| Compound | Symmetry | System | Method | Remark | Result |
|---|---|---|---|---|---|
| InAs (indium arsenide) | - | zinc substituting for indium (ZnIn), chemical potentials referenced to the elemental phases | HSE06 | not checked against measurements | formation energy with the Fermi level at midgap 0.62 eV; favoured charge state with the Fermi energy at the middle of the band gap -1 e; E_form at the VBM (q = -1) 0.83 eV |
| the gas-phase reaction SiH2Me2 → SiMe2 + H2 | - | - | PBE0-D3(BJ) | - | reaction enthalpy change, ΔH_rxn (298 K) 242.7 kJ mol⁻¹; ΔS of reaction at T = 298 K and p = 1 bar 135 J/(mol K) |
| gas-phase reaction MoHCl3(NCMe)2 → MoCl2(NCMe)2 + HCl | - | NCMe: acetonitrile | r2SCAN-D4//PBE0-D3(BJ) | not checked against measurements | reaction enthalpy change, ΔH_rxn (298 K) 105.6 kJ mol⁻¹ |
| a-InGaO (In:Ga = 3:1) | - | O atom (bonded to 1 In and 2 Ga at 1.90 to 2.12 Å), defect-free, melt-quenched sample 1 | r2SCAN with semicore states | such values missed their lab check; a learned potential made the glass | ¹⁷O NMR quadrupolar coupling parameter C_Q 4.70 MHz |
| amorphous InGaZnO4 (a-InGaZnO4) | - | In atom (bonded to 5 O; 2.10 Å from the defect) at an O vacancy (charge +2; the missing O was bonded to 1 In, 1 Ga and 1 Zn; nearest metals In at 2.1 Å, Zn at 2.2 Å, Ga at 2.4 Å, Zn at 2.9 Å and Zn at 3.0 Å) | r2SCAN | not checked against measurements; a learned potential made the glass; without the cell's charged background, about 0.2 eV higher per unit of positive charge; with the core hole its sign may differ | In 1s BE shift (initial state only) vs. mean In BE of the defect-free film 0.11 eV; initial-state In 1s core-level binding energy shift relative to the same atom in the defect-free structure 0.04 eV |
| 2-atom gold nucleus on the clean ZrN(100) surface | - | unreacted with the surface | r2SCAN+rVV10 | this method missed its lab check; the program warned about an electronic state | energy of the heaped or upright form less the flat-lying form 1.72 eV |
| cubic SnAuLi2 | F-43m | crystal structure from r2SCAN | r2SCAN | - | ρ₀λ product (constant mean free path approximation) 12.0 ×10⁻¹⁶ Ω m² |
| Mo_6 cluster on graphene | - | unreacted with the surface | r2SCAN+rVV10 | this method missed its lab check; the program warned about an electronic state | energy of the heaped or upright form less the flat-lying form -2.16 eV |
| the reaction SiCl3N(C(CH3)(NCH3))(CH3)* → Me-amd* + SiCl3* on Si-terminated NiSi2(111) | - | Me-amd: N,N'-dimethylacetamidinate | harmonic transition-state theory on optB88-vdW//rev-vdW-DF2 | the same calculation in rev-vdW-DF2 missed its lab check on barriers; a lower, chelated state may have been missed; only an estimate, as no saddle converged | 200 °C forward rate constant, log10(k/s⁻¹) 3.6; 300 °C forward rate constant, log10(k/s⁻¹) 5.3; 400 °C forward rate constant, log10(k/s⁻¹) 6.5 |
| In-Ga-Zn oxide (amorphous, 2:1:3 metal atomic ratio) | - | O vacancy (charge +1; the missing O was bonded to 1 In, 1 Ga and 1 Zn; nearest metals Ga at 2.0 Å, Zn at 2.2 Å, In at 2.3 Å, In at 2.9 Å and Zn at 3.2 Å) | HSE06 | not checked against measurements; a learned potential made the glass | energy with respect to the mean of the two adjacent charge states (positive means this state is never stable) 1.27 eV |
| Al(111)/Pca2_1-Hf0.5Zr0.5O2(111)/Al(111) junction in short circuit | - | 6-cation-layer film, cation-ordered, fcc Al electrodes strained to the film's lattice, monodomain, sharp interfaces, polarization referenced to the cubic fluorite phase | PBEsol on r2SCAN+rVV10 geometries | the same calculation in HSE06 missed its lab check | conduction-band offset from the electrode Fermi level (P away from the interface) 0.80 eV; n-type SBH (polarization into the interface) 0.88 eV; p-type SBH (polarization away from the interface) 3.22 eV; depth of the valence-band maximum below the electrode Fermi level (P toward the interface) 3.14 eV |
| ClF3 on the OH/H-terminated Si0.5Ge0.5(100) surface (OH on each dimer's Si, H on its Ge, on alternate sides of the row) | - | coverage 0.82 per nm², reacted: split into Cl (on Si) and 3 × F (on Si), 3 Cl-F bonds opened | HSE06-D3//r2SCAN+rVV10 | not checked against measurements; one random arrangement of the alloy; other products may be lower | reaction energy for chemisorption from the gas, with reaction at the surface (negative = exothermic) -11.23 eV |
| gaseous MnMe(CO)4 | - | name: tetracarbonyl(methyl)manganese | PBE0-D3(BJ)//ωB97X-D3(BJ) | not checked against measurements | IP_vert 8.48 eV; EA_vert 1.76 eV; electron affinity E(optimized neutral) − E(optimized anion) 2.11 eV; vertical detachment energy (VDE) of the anion 2.46 eV |
| bare β-Ga2O3(010) | - | surface Ga atom (bonded to 3 O, and to O of the adsorbate; 0.1 Å below the adsorbate-free surface's top heavy atom; Ga-O 1.76 to 1.87 Å, Ga-adsorbate O 1.92 Å) beside reacted acetic acid (split into C2H3O2 (on Ga) and H (on O)), coverage 0.73 per nm² | r2SCAN on r2SCAN+rVV10 geometries | the surface is metastable, as it has a lower form; other products may be lower | atoms-in-molecules (AIM) charge on Ga in the ground state 1.90 e; Ga Bader charge (core-hole state, incl. hole charge) 2.31 e |
| neutral F atom interacting with a neutral Re atom in vacuum | - | lowest-lying state found, measured from the free-atom dissociation limit | scalar-relativistic PBE0 | not checked against measurements | interaction energy at a separation of 0.5 Å 983.8 eV; interaction energy at a separation of 0.6 Å 531.6 eV; interaction energy at a separation of 0.7 Å 292.8 eV |
| [Mn(NH2OH)(OH)(H2O)4]⁺(aq) | - | octahedral, sextet, ligand bound by 1 amine N, protonated at O on N; ligand, in any protonation state: hydroxylamine | B3LYP-D4/C-PCM with no outer waters | - | O-H bond distance (most positive H) 0.971 Å; ZPE correction 392.5 kJ mol⁻¹; coordination number of Mn 6 |
| amorphous Si3N4 with 4.3 NH2 and 4.3 NH per nm² | - | reaction N-H* + MoCl5 → N-MoCl4* + HCl at a full inhibitor layer of butylamine (bound by BuNH2 → C4H11N*; 1.7 per nm²), 1.16 nm² cell | r2SCAN+rVV10 | an unconfirmed saddle; one patch of a glass that a learned potential made; the slab has a lower form | Bader charge on the reacting H atom in the transition state 0.45 e; Bader charge on the reacting Mo atom in the transition state 2.09 e; Bader charge on the reacting Cl atom in the transition state -0.74 e |
| elementary step H2O* + I* → HI* + OH* on Ru(0001) | - | - | optB88-vdW//rev-vdW-DF2 | not checked against measurements | reaction energy relative to isolated adsorbed species, without coadsorbate interactions 1.83 eV |
| Al2O3(0001) (α phase, clean surface) | - | N atom (bonded to 2 C and Si, and to Al of the surface; one of 2 alike) of intact adsorbed SiH2(NEt2)2, adsorbed at an areal density of 0.73/nm² | PBEsol ΔSCF on r2SCAN+rVV10 geometries | its lab check passed, but had no case like this; partly dissociated, with a bond stretched by over 18% | N 1s binding energy (referenced to the vacuum level of the adsorbate-free surface, calibrated to one measured line) 403.58 eV |
| bare Al(111) | - | C atom (in CH3; bonded to 3 H, and to Al of the surface) of reacted InMe3 (split into C2H6In (on Al) and CH3 (on Al)), coverage 0.91 per nm² | r2SCAN ΔSCF on r2SCAN+rVV10 geometries | its lab check passed, but had no case like this; other products may be lower | binding energy of the C 1s photoemission line (zero at the Fermi level, calibrated using one measured line) 283.12 eV |
| kotulskite (PdTe) | P63/mmc | r2SCAN structure | PBEsol | - | resistivity–mean free path product for transport along a, constant-λ approximation 13.6 ×10⁻¹⁶ Ω m²; ρ₀λ product along c (constant mean free path approximation) 7.57 ×10⁻¹⁶ Ω m²; ρλ (constant λ, from direction-averaged σ) 10.7 ×10⁻¹⁶ Ω m² |
| reaction Ir(EtCp)(chd)* → Ir(cyclo[CH2CHCHCHCHCH])(EtCp)* + H* on Ir(211) | - | chd: 1,3-cyclohexadiene | rev-vdW-DF2 | this method missed its lab check; DFT didn't follow the whole path | barrier height from the adsorbed reactant to the transition state 0.13 eV; transition-state energy referenced to the vapour-phase reactant -4.84 eV |
| In-Ga-Zn oxide (amorphous, 4:1:1 metal atomic ratio) | - | O atom (neighbours Ga at 1.81 Å (which has 4 O), In at 2.18 Å (6 O), In at 2.20 Å (5 O); 2.52 Å from the defect) at an O vacancy (charge +2; the missing O was bonded to 3 In and 1 Ga; nearest metals In at 2.2 Å, Ga at 2.2 Å, In at 2.4 Å, In at 2.7 Å and Zn at 3.0 Å) | r2SCAN with a full core hole | such values missed their lab check; a learned potential made the glass; includes a lasting rearrangement of the glass | oxygen K-edge absorption threshold shift ΔE relative to the same atom in the absence of the defect -0.58 eV; O K-edge XAS centroid shift vs. the same atom in the defect-free structure -0.26 eV |
| pristine W(110) | - | one impact of a neutral 5 eV F atom, impact along the surface normal, target point offset 0.1 Å from the highest W, lateral distances 0.10 Å to top W and 1.48 Å to subsurface W (2.1 Å deep), substrate temperature 0 K | r2SCAN molecular dynamics | the total energy wasn't well conserved; one trajectory, not a mean | kinetic energy of the remaining atoms at the end of the simulation (104 fs) 0.46 eV; ΔE_pot(t_end = 104 fs) 1.02 eV; energy dissipated by the damping representing the surrounding solid by the end of the 104 fs run 0.01 eV |